Simulation summary

Calculations on the (0001) surface of Li2CuAs in P63/mmc with RPBE yield a ΔE_ads of undissociated N₂ at the RPBE level of -0.16 eV.